We ran r²SCAN+rVV10 on an unsupported 5-cation-layer ZrO2 (211) slab cleaved from the antipolar Pbca phase (indexed on a 10.1 × 5.3 × 5.1 Å cell, bare) (remark: not checked against measurements) and found that its effective coordination number in cation layer 1 (counted from the surface, mean of both faces) is 5.7, its effective coordination number in cation layer 2 (counted from the surface, mean of both faces) is 6.8 and its effective coordination number in cation layer 3 (counted from the surface, mean of both faces) is 6.8.
When a free-standing (010) slab of polar orthorhombic (Pca21) Hf0.5Zr0.5O2 with 6 cation layers (polar axis c, Hf and Zr in alternate planes, with 1 × (3 O replaced by 2 N) on each face per 27 Å² cell) is calculated with r²SCAN+rVV10 (remark: not checked against measurements), the effective coordination number in cation layer 1 (counted from the face with the higher vacuum level) is 4.8, the effective coordination number in cation layer 2 (counted from the face with the higher vacuum level) is 5.7, the effective coordination number in cation layer 3 (counted from the face with the higher vacuum level) is 6.8, the effective coordination number in cation layer 4 (counted from the face with the higher vacuum level) is 6.8, the effective coordination number in cation layer 5 (counted from the face with the higher vacuum level) is 6.5 and the effective coordination number in cation layer 6 (counted from the face with the higher vacuum level) is 4.8.